crystal	system	theory	valence band maximum below the vacuum level [eV]
tungsten disulphide	2D form, uniaxial strain of +3.2% in the sheet plane, transverse to the shortest primitive vector, no Poisson relaxation	PBE	5.62
BiSbSeTe$_2$	2D form	PBEsol	5.25